Simulation summary

With HSE06 (on a learned potential's structures, which DFT didn't relax again where its forces were small, with any size correction from that potential's own relaxations, and in HSE06's lattice), we obtain for ordered Mg0.8Zn0.2O (space group C2/m) a lowest barrier to long-range interstitial H migration with the HSE06 hybrid functional of 0.312 eV.